We ran r²SCAN molecular dynamics on the recoil ejection of Mo from the surface of surface obtained by adding 14.3 H atoms per nm² to bare Mo(110) (outward kick perpendicular to the surface on the Mo atom (10 Mo-Mo plus 3 Mo-H surface bonds, 1.08 Å below the top atom), 0.84 nm² supercell at 0 K, one trajectory after 8.582 eV recoil) and found that its rise of the Mo (at 134.97 fs) is 3.51 Å and its rise of the Mo (at 176.77 fs) is 4.00 Å.